Computed values

With DFT-HSE06, we obtain for interstitial Cu near the interface of amorphous Al2O3 on amorphous InGa3Zn2O8 (1.0 Å into the amorphous InGa3Zn2O8 from interface 2, bonded to 4 O at charge +3, bonded to 2 O at charge +1) (remark: one site in one model; the glass itself may hold the carrier; includes a wider rearrangement of the stack; the defect moves or rebonds away from this site; not converged with the cell's size) a trap energy E_T − E_V for the +2/+1 transition, with respect to the a-Al2O3 valence band of 2.24 eV and a separation between the amorphous Al2O3 conduction-band edge and the +2/+1 trap level, E_C − E_t of 3.20 eV.
With TASK, we obtain for O-vacancy defect near the interface of an amorphous Al2O3 film on amorphous SiO2 (5.2 Å into the amorphous Al2O3 from interface 1) (remark: one site in one model; a metastable level in HSE06; the same calculation in HSE06 missed its lab check) a trap energy E_T − E_V for the -1/-2 transition, with respect to the a-Al2O3 valence band of 4.41 eV.
With DFT-HSE06, we obtain for interstitial O near the Al2O3/GaN(0001) interface (3.2 Å into the GaN from interface 1, the Ga face, (0001), of GaN against Al2O3, bonded to 4 Ga at charge +2, bonded to 2 Ga + 1 N at charge 0) (remark: one site in one model; a metastable level; includes a wider rearrangement of the stack; the defect moves or rebonds away from this site; this method missed its lab check) a trap energy E_T − E_V for the +1/0 transition, with respect to the a-Al2O3 valence band of 1.48 eV and a separation between the amorphous Al2O3 conduction-band edge and the +1/0 trap level, E_C − E_t of 3.96 eV.